Compound & System & Theory & Remark & Gallium-69 contact hyperfine constant [MHz] & b(⁶⁹Ga) (axial hf term, A∥ = a + 2b) [MHz] \\
\hline
GaN (gallium mononitride) & Mg-F pair (Mg$_{\mathrm{Ga}}$–F$_{\mathrm{N}}$), charge 0, spin 1/2, about C1 symmetry, nucleus: Ga with 4 N at 1.94 to 1.95 Å, 3.14 Å from the atom with the most spin & DD-PBE0 on HSE06 geometries & this charge is never the stable one; the isotropic part lacks core polarization & 74.9 & 3.36 \\